compound; case; theory; remark; QTAIM charge of the In atom [e]; sum of the Bader charges of the ligands [e]; distance the In atom is displaced outwards [angstrom]; shortest bond length between the In atom and the surface [angstrom]; number of bonds still linking the In atom to the surface
fluorinated bixbyite In2O3(111), with 3.4 F per nm²; top In atom (originally bonded to 3 O and 3 F) carrying 1 acac (the surface has 1 F fewer), 1.78 nm² cell; r2SCAN+rVV10; a state may be metastable; 2.01; -0.68; 0.03; 2.09; 5